DFT results

| formula | case | functional | remark | initial-state part of the Zn 2p shift (relative to the same atom without the defect) [eV] | final-state (screening) part of the Zn 2p shift (relative to the same atom without the defect) [eV] |
|---|---|---|---|---|---|
| non-crystalline Al$_2$O$_3$ layer over a non-crystalline InGaZnO$_4$ underlayer | Zn atom (bonded to 3 O at 1.84 to 1.99 Å; 4.0 Å from the defect's centre; 0.4 Å into the amorphous InGaZnO4 from the interface) at N on O's site with added H (charge +5; spin moment 1 μB; 3.7 Å into the amorphous InGaZnO4 from the interface) in a stack | PBEsol ΔSCF on HSE06 geometries | atoms' shifts narrowly missed their lab check; one small model of the interface; includes a wider rearrangement of the stack; an unsure alignment; atoms move off their sites | 2.03 | -0.22 |